Computed values

Calculations on a substitutional Zn impurity at the Sb site (Zn_{Sb}) (site 4 of 4) in a sheet of ordered Sb₂S₀.₅Se₀.₅Te₂ (substitution level 1/8) with DFT (PBEsol) yield a lattice constant a of 4.103 Å, a cell length b of 7.088 Å, a distance between the outermost atomic planes of 7.233 Å, a mean dopant–neighbour distance over the 6 closest atoms of 2.957 Å and an areal strain based on area per atom of -1.631 %. Calculations on the sphalerite-type cadmium selenide (110) surface (6.6 Å film) with bond-order (force field) yield an E$_{surf}$ of 0.75 J m-2.